Calculated properties

crystal, case, method, remark, log10 k_fwd (s⁻¹) at 200 °C, log10 k_fwd (s⁻¹) at 300 °C, log10 k_fwd (s⁻¹) at 400 °C
reaction Rh(EtCp)(cod)* → Rh(cyclo[C(CHCH3)CHCHCHCH])(cod)* + H* on Rh(100), "cod: 1,5-cyclooctadiene", harmonic transition-state theory on RPBE//rev-vdW-DF2, "an adsorbed state has a lower form, perhaps behind a barrier; the reactant is unbound in this method, so this means little", 10.1, 10.6, 11.0